Computed values

Q: What does optB88-vdW//rev-vdW-DF2 give for CCHCHCC* dissociation into CCHCHC* and C* on the Al/Ru-terminated RuAl(110) surface (remark: the same calculation in rev-vdW-DF2 missed its lab check)?
A: The forward activation barrier from the adsorbed reactant is 1.31 eV.

Q: What does HSE06 hybrid DFT give for an As vacancy near the interface of pseudomorphic In0.5Ga0.5As on InP(001) (9.6 Å into the In0.5Ga0.5As from interface 2, at a site bonded to 2 Ga + 2 In) (remark: one site in one model; one charge is only metastable; the defect moves or rebonds away from this site; not converged with the cell's size; this method missed its lab check)?
A: The -2/-3 trap level above the InP valence band edge is 1.42 eV and the (-2/-3) charge transition level below the CBM of InP is -0.10 eV.

Q: What does HSE06 hybrid DFT give for a Si dangling bond back-bonded to three Si atoms near the HfSiO4/Si(001) interface (0.5 Å into the Si from interface 2, the lower (001) face of Si against HfSiO4, total charge 0, reaction: Si-F + H2O → Si-OH + HF) (remark: one path at one site in one model; an end point may not be fully relaxed; not checked against measurements)?
A: The barrier for the forward reaction is 0.57 eV, the reverse reaction barrier is 0.64 eV and the reaction energy (negative = exothermic) is -0.07 eV.

Task: estimate the harmonic transition-state theory on optB88-vdW//rev-vdW-DF2 result for the reaction N2H4* → 2 NH2* on Ir(211) precovered with 1.6 (MeCp) per nm² (1.82 nm² cell) (remark: the same calculation in rev-vdW-DF2 missed its lab check on clean surfaces' barriers).
Answer: log10 of the forward rate constant in s⁻¹ at 200 °C 12.4, log10 of the forward rate constant in s⁻¹ at 300 °C 12.6, log10 of the forward rate constant in s⁻¹ at 400 °C 12.7 and log₁₀(k_−1/s⁻¹), reverse step, per site with θ = 1 for each reacting adsorbate, T = 300 °C -10.0

Task: estimate the RPBE//rev-vdW-DF2 result for decomposition of adsorbed RuCl2(CO)3 to adsorbed RuCl2(CO)2 and adsorbed CO on Ru(0001) with 23.6 preadsorbed B atoms per nm² (1.02 nm² cell) (remark: the surface itself rearranges; the layer has a lower arrangement that the search missed; the barrier may be too high, as the path starts above the reactants' lowest state; the saddle has no imaginary mode on a rigid slab; the search may have missed a lower arrangement of the layer; a lower path, on which other bonds change too, may exist).
Answer: forward activation barrier from the adsorbed reactant 0.89 eV

Q: What does r²SCAN+rVV10//rev-vdW-DF2 give for the reaction Si2H6* → 2 SiH3* on Ni/Si-terminated NiSi(111) precovered with 1.9 dmap per nm² (1.54 nm² cell, dmap: 1-dimethylamino-2-propoxide) (remark: the same calculation in rev-vdW-DF2 missed its lab check on clean surfaces' barriers; an adsorbed state may be short-lived; the layer has a lower arrangement that the search missed)?
A: The forward activation barrier from the adsorbed reactant is 0.42 eV.

Task: estimate the r²SCAN+rVV10 result for a ZrS2 monolayer capped by ZrSSe (Se-Zr-S from the bottom), with the cap layer shifted 1/6 of the long in-plane cell diagonal from AbC CaB stacking (sites lettered from the bottom, anions in capitals, strained to a common lattice, AbC AbC is at 1/3) (remark: not checked against measurements).
Answer: E_rel (reference: AbC AbC stacking) 50.11 meV per unit cell, vertical separation between the closest atomic planes of neighboring layers 3.391 Å and electrostatic potential difference (vacuum above minus vacuum below) 68.6 mV

Task: estimate the HSE06 hybrid DFT result for the point defect Ir(Hf) in monoclinic HfO2 [P2_1/c, No. 14] (charge 0, spin 1/2, about C1 symmetry, nucleus: O with 1 Ir at 1.97 Å and 2 Hf at 2.07 to 2.09 Å, 1.97 Å from the atom with the most spin).
Answer: ¹⁷O isotropic hyperfine coupling constant -2.36 MHz, ¹⁷O dipolar hyperfine coupling T (A∥ = a_iso + 2T) -5.16 MHz, e²qQ/h for ¹⁷O -5.67 MHz, EFG asymmetry parameter η 0.58, integrated spin magnetization in the atom's Voronoi volume 0.021 electrons and p-projected spin magnetization within the atom's PAW sphere 0.012 electrons